Simulation summary

r²SCAN with a full core hole predicts that an O atom (neighbours Ga at 1.84 Å (which has 4 O), Ga at 1.86 Å (5 O), In at 2.22 Å (6 O)) in amorphous In-Ga-Zn oxide (In:Ga:Zn = 1:3:2) (defect-free, quenched sample 8, 1 eV broadening, energy scale calibrated to ZnO's measured peak) (remark: not checked against measurements; a learned potential made the glass) has a peak cross-section of the O K-edge absorption (1st of 2 peaks) of 1.22 Mb and a peak cross-section of the O K-edge absorption (2nd of 2 peaks) of 0.80 Mb.

GGA-PBEsol gives one Ru atom adsorbed on two Ti monolayers grown pseudomorphically on Ta(110) (remark: not checked against measurements; the added element's arrangement is assumed) a barrier for exchange with a surface atom of 0.872 eV.

r²SCAN gives a Ga atom (neighbours O at 1.84, 1.86 and 1.89 Å; H at 1.53 Å; nearest metal Zn at 2.85 Å; 1.53 Å from the defect) at an O vacancy with one H 3.9 Å away (charge -1; as H on metal; the missing O was bonded to 2 In and 1 Ga; the metals nearest to the vacant site are In at 1.6 Å, In at 2.0 Å, In at 2.9 Å, In at 3.5 Å and Ga at 3.5 Å) in InGaZnO4 (amorphous, low density, 5.24 g/cm³) (remark: such values missed their lab check; a learned potential made the glass; metals trap two of the electrons, and in HSE06 such forms are almost never as stable as charge +1) a quadrupole coupling C_Q of ⁷¹Ga of -27.0 MHz and a field-gradient asymmetry η of 0.09.

ωB97X-D3(BJ) gives the transition state for the gas-phase addition reaction VOCl3 + SiH2Cl2 → V(SiH2ClO)Cl4 (on the singlet potential energy surface) a magnitude of the imaginary frequency of 170 cm-1 and a total Hirshfeld charge on the first reactant's atoms of 0.04 e.

r²SCAN gives an O atom (neighbours Ga at 1.87 Å (which has 5 O), Ga at 1.89 Å (6 O), Ga at 1.99 Å (4 O); 3.58 Å from the defect) at interstitial H (charge -1; as H on metal; nearest metals Ga at 1.6 Å, Zn at 2.0 Å, Ga at 3.1 Å, Zn at 3.1 Å and Zn at 3.2 Å) in amorphous Ga-Zn oxide (Ga:Zn = 5:1) (remark: not checked against measurements; a learned potential made the glass; usually not the lowest form at this charge; includes a lasting rearrangement of the glass; without the cell's charged background, about 0.2 eV higher per unit of positive charge; with the core hole its sign may differ) an initial-state O 1s binding-energy shift (relative to its element's mean in the defect-free film) of -0.65 eV and an initial-state O 1s binding-energy shift (relative to the same atom without the defect) of -0.89 eV.

harmonic transition-state theory on RPBE//rev-vdW-DF2 gives the elementary step HfHCl2* → HfCl2* + H* at the Hf/N-terminated (100) surface of HfN a log10 of the forward rate constant in s⁻¹ (200 °C) of 5.5, a log10 of the forward rate constant in s⁻¹ (300 °C) of 6.9, a log10 of the forward rate constant in s⁻¹ (400 °C) of 7.8 and a log10 of the backward rate constant in s⁻¹ (300 °C, per site at unit coverages) of 8.6.

transition-state theory on RPBE//r²SCAN+rVV10 predicts that the ligand transfer F* + SiHCl(CH3)2 → H* + SiFCl(CH3)2, which hands H to a top In atom (originally bonded to 6 F) on InF3(01-12) (1.17 nm² cell) (remark: r2SCAN+rVV10 missed its lab check on barriers; other bonds change too) has a log10 of the rate of crossing the barrier in s⁻¹ (from the gas at 1 Torr, per free site, 150 °C) of -6.2, a log10 of the rate of crossing the barrier in s⁻¹ (from the gas at 1 Torr, per free site, 250 °C) of -4.9 and a log10 of the rate of crossing the barrier in s⁻¹ (from the gas at 1 Torr, per free site, 350 °C) of -4.0.

r²SCAN molecular dynamics gives the recoil ejection of SiI from the surface of (111)-oriented Si slab terminated with one H per top atom and then given 5.2 I-for-H substitutions per nm² (center-of-mass impulse on SiI along the outward normal, with its Si atom 2.45 Å below the highest atom and 3 Si-Si bonds to the substrate, cell area 1.15 nm², T = 0 K) (remark: not checked against measurements) an outward kinetic energy left to the Si once it has escaped (estimated after a recoil of 29.17 eV) of 1.51 eV and an outward kinetic energy left to the SiI once it has escaped (estimated after a recoil of 32.55 eV) of 23.30 eV.

r²SCAN+rVV10 gives an O vacancy near the interface of amorphous SiO2 on monolayer MoS2 (8.0 Å into the amorphous SiO2 from interface 1, total charge 0, reaction: Si-Si + H2O → Si-OH + H-Si) (remark: one path at one site in one model; may include a change elsewhere in the stack; not checked against measurements) an energy of the initial state relative to the neutral site alone and H2O in the gas of -0.06 eV, an energy of the transition state relative to the neutral site alone and H2O in the gas of 0.85 eV and an energy of the final state relative to the neutral site alone and H2O in the gas of -2.14 eV.

r²SCAN predicts that a Zn atom (bonded to 4 O; 3.05 Å from the defect) at an O vacancy (charge 0; the missing O was bonded to 2 In, 1 Ga and 1 Zn; nearest metals Ga at 1.5 Å, In at 2.1 Å, In at 2.6 Å, Zn at 2.9 Å and Zn at 3.0 Å) in amorphous 3:2:1 indium-gallium-zinc oxide (remark: not checked against measurements; a learned potential made the glass; with the core hole its sign may differ) has an initial-state Zn 1s binding-energy shift (relative to its element's mean in the defect-free film) of -0.10 eV and an initial-state Zn 1s binding-energy shift (relative to the same atom without the defect) of 0.04 eV.

rev-vdW-DF2 gives Cl adsorbed on the Al/Co-terminated (110) surface of CoAl with 6.6 preadsorbed H atoms per nm² (in-plane cell area 0.91 nm²) (remark: this method missed its lab check on clean surfaces) an adsorption energy (negative if bound) of -3.63 eV and a change in adsorption energy from the clean surface (positive if weaker) of 0.19 eV.

ωB97X-D3(BJ) predicts that the ligand redistribution Pt(CH2CHCH2)2(g) + BH3(g) → PtH(CH2CHCH2)(g) + BH2CH2CHCH2(g) has a reaction entropy at 298 K and 1 bar of 57.8 J/(mol K) and a zero-point contribution to the reaction enthalpy of 4.1 kJ/mol.